β-Mn2V2O7 in C2/m, -2.4% biaxial strain in the (001) plane / HSE06 hybrid DFT / maximum first-shell Mn–neighbour separation r_max: 2.267 Å / ε⊥ (normal to the (001) plane): 2.427 %
CaAl2P2 in R-3m, on the lattice of CaAl2As2 / r2SCAN meta-GGA / calculated bandgap: 0.50 eV
PdNi3 in C2/m, no spin / DFT (PBEsol) / length of lattice vector a: 8.355 Å / b: 2.577 Å / unit-cell parameter c: 4.357 Å / calculated density: 10.20 g/cm3 / mean nearest-neighbour distance: 2.478 Å
MoCrV4 in Cmmm, #65 / r2SCAN meta-GGA / calculated density: 7.329 g/cm3 / mean nearest-neighbour distance: 2.533 Å / length of lattice vector a: 4.329 Å / b: 12.33 Å / unit-cell parameter c: 2.986 Å / avg. NN distance at the Cr site (14 neighbors): 2.754 Å
ReIr3 in P63/mmc / r2SCAN+rVV10 (remark: doubtful) / density of states N(E) averaged over approximately EF ± 0.2 eV: 0.772 states/eV per atom
Cs2GeClBr3 in Immm, #71 / r2SCAN meta-GGA / ΔEf: -1.61 eV/atom
CoPd8Fe2 in C2/m, #12 / r2SCAN meta-GGA / net magnetization: 1.02 μ_B/atom
Cu3Ta5 in P4/mmm, #123 / BEEF-vdW / mean atomic volume: 16.1 Å³ per atom
WRuO4 in I41md, #109 / optB88-vdW (remark: doubtful: the gap is so narrow that the bands may be crossed or inverted) / calculated bandgap: 0.07 eV
MnCo7 in P-6m2 / r2SCAN meta-GGA (remark: doubtful; without LO-TO splitting) / highest optical phonon frequency at Γ: 302 cm^-1
RaCr2Bi2 in I4/mmm, +2% biaxial strain in the (110) plane / HSE06 hybrid DFT / density of states N(E) averaged over approximately EF ± 0.2 eV: 0.345 states/eV per atom / largest atomic spin magnetic moment: 3.954 μ_B
InCuAg in P-6m2, #187, at 6 GPa / DFT-LDA / density of states N(E) averaged over approximately EF ± 0.4 eV: 0.223 states/eV per atom
ZnCd2S2Se in P3m1, #156, at 4.5 GPa / PET-MAD-S 1.6 (machine-learned potential) / lowest Γ-point phonon frequency excluding acoustic modes (imaginary reported as negative): 24.23 cm^-1
NiCo3Fe in Pmm2, #25, on the lattice of IrCo3Ni / HISS / calculated bandgap: 0.00 eV
Hg5MgTe6 in R32, #155 / SevenNet-l3i5 (machine-learned potential) / ΔEf: -0.19 eV/atom
Ca4Bi4O8IBr3 in Cm, -1.5% biaxial strain in the (010) plane / r2SCAN meta-GGA / length of lattice vector a: 11.21 Å / b: 11.30 Å / unit-cell parameter c: 6.878 Å / calculated density: 6.201 g/cm3 / mean nearest-neighbour distance: 2.477 Å / min. Ca–1NN distance: 2.313 Å